With r2SCAN meta-GGA, we obtain for RbAs4F13 (space group I-4) an average Bader volume per Rb atom of 26.8 Å³, an average Bader volume per As atom of 14.8 Å³ and an average Bader volume per F atom of 15.3 Å³.
Calculations on Nb (space group P-1) with r2SCAN meta-GGA yield an average Bader volume per Nb atom of 18.6 Å³.
Calculations on CaMg12Zn5 (space group Immm) with r2SCAN meta-GGA yield an average Bader volume per Ca atom of 16.4 Å³, an average Bader volume per Mg atom of 14.0 Å³ and an average Bader volume per Zn atom of 38.8 Å³.
Calculations on the Eu-Rh compound Eu3Rh (space group Pnma) with r2SCAN meta-GGA yield an average Bader volume per Eu atom of 28.8 Å³ and an average Bader volume per Rh atom of 37.0 Å³.